Calculated properties

Compound; System; Method; Remark; Cobalt 2p3/2 core-electron binding energy shift (ΔCEBE) from the same level in the substrate [eV]
clean Co(0001); "surface Co atom (bonded to 9 Co, and to C and Mo of the adsorbate; level with the adsorbate-free surface's top heavy atom) beside intact adsorbed Mo(CO)6, θ = 1.19 nm⁻²"; RPBE ΔSCF on r2SCAN+rVV10 geometries; "its lab check passed, but had no case like this; at best metastable, as a reacted form is lower; about the mean of a spin-split line"; 0.01